First-principles data

When Be2VF6 (#2) is calculated with r2SCAN+U, the computed lowest direct bandgap is 3.72 eV.
When vacancy-ordered double perovskite cesium titanium bromide is calculated with HSEsol, the computed lowest direct bandgap is 2.78 eV, the density is 4.35 g/cm3 and the formation energy with respect to competing phases is -81 meV per atom.
We ran HSE on Ca2TiGeO6 (#87) and found that its computed lowest direct bandgap is 4.68 eV, its density is 4.60 g/cm3 and its formation energy with respect to competing phases is 44 meV per atom.
When LaZnPO (P4/nmm) is calculated with HSE, the computed lowest direct bandgap is 1.41 eV. When LaZnPO (P4/nmm) is measured, the band gap is 1.5 eV (approximate).